* tetragonal Sc2FeRuCo4C2 in #139: WC (remark: doubtful: it includes the strain energy of another functional's geometry) formation energy referenced to the P4/mmm phases of ScRuCo2C and ScFeCo2C 6.965 meV per atom